Computed values

compound; space group; case; method; result
Bi2S3; R-3m, No. 166; +1.5% isotropic strain within the (0001) plane; optB88-vdW; lowest optical-branch frequency at the BZ center (negative for an imaginary mode) 40.80 cm^-1
Ca3HfTi2O9; P-3m1, No. 164; -; mBJ; electron band mass 0.86 m_0